Simulation summary

Task: estimate the r²SCAN+rVV10 result for a B atom (bonded to 3 C, and to O of the surface) of intact adsorbed BMe3 on amorphous HfO2 surface at a coverage of 6.7 OH per nm² (coverage 0.84 per nm²) (remark: one small patch, and a learned potential made the glass).
Answer: shortest bond length B-C 1.61 Å, longest bond length B-C 1.62 Å, bond length B-O (to the surface) 1.65 Å and height above the adsorbate-free surface's top heavy atom 0.1 Å